| formula | space group | functional | distance to the next valence band [eV] |
|---|---|---|---|
| rhombohedral CsLi2SbI6 | R-3, #148 | r²SCAN+rVV10 | 0.35 |
| Cd2Nb2O7 | Ima2 | DFT (r2SCAN) | 0.00 |